Simulation summary

compound & symmetry & case & method & result \\
\hline
Li2SbNbO6 & R-3 & - & r²SCAN & harmonic average of the effective mass of holes over crystal directions 2.221 m_0; Hill-averaged shear modulus G_H 108.5 GPa; VRH Young's modulus 264.4 GPa; elastic tensor component C11 288.1 GPa; elastic tensor component C12 55.02 GPa \\
strontium aluminum zirconium oxide SrAl2ZrO6 & Imm2 & +0.8% equibiaxial strain in (001) & GGA-PBE & a 5.408 Å; b 7.578 Å; c-axis length 5.246 Å; calculated density 5.079 g/cm^3; ⟨d_NN⟩ 1.980 Å; shortest Al nearest-neighbour distance 1.858 Å \\